{"formula": "HfCr2", "sg": "Fd-3m", "case": "neutral Cr vacancy, 24-atom cell, Hf-rich", "xc": "revTPSS", "formation energy [eV]": 3.8}
{"formula": "La₂YSb₂", "sg": "P4/mbm", "case": "neutral interstitial carbon (Cᵢ), 30-atom cell, μi = μi(pure element)", "xc": "optB88-vdW", "remark": "doubtful: it includes the strain energy of another functional's geometry", "formation energy [eV]": -0.8}
{"formula": "Hf₃Zr₄TiN₈", "sg": "Cm", "case": "neutral zirconium monovacancy (V_Zr) (site 3 of 4), 48-atom cell, μi = μi(pure element)", "xc": "hybrid DFT (HSE06)", "remark": "doubtful: it includes the strain energy of another functional's geometry", "formation energy [eV]": 2.7}
{"formula": "HfTi₃C₂Si₂", "sg": "Pm", "case": "neutral silicon monovacancy (V_Si) (10-fold site), 32-atom cell, μi = μi(pure element)", "xc": "rev-vdW-DF2", "remark": "doubtful: it includes the strain energy of another functional's geometry", "formation energy [eV]": 1.1}
{"formula": "Hf₆PtBi", "sg": "Pm3̄", "case": "neutral bismuth antisite on the hafnium site (Bi_Hf), 32-atom cell, μi = μi(pure element)", "xc": "rev-vdW-DF2", "remark": "doubtful: it includes the strain energy of another functional's geometry", "formation energy [eV]": 1.1}
{"formula": "U₂RhSi₃", "sg": "P6/mmm", "case": "neutral interstitial carbon (Cᵢ), 36-atom cell, μi = μi(pure element)", "xc": "SevenNet-l3i5 (machine-learned potential)", "formation energy [eV]": 0.4}
{"formula": "LaCuO3", "sg": "P21/c", "case": "neutral O vacancy (site 3 of 3), 40-atom cell, from the pure elements", "xc": "PBEsol+D3", "remark": "doubtful: it includes the strain energy of another functional's geometry", "formation energy [eV]": 1.4}
{"formula": "Ta₄CoSi", "sg": "P4/mcc", "case": "neutral silicon monovacancy (V_Si), 24-atom cell, μi = μi(pure element)", "xc": "hybrid DFT (HSE06)", "remark": "doubtful: it includes the strain energy of another functional's geometry", "formation energy [eV]": 4.0}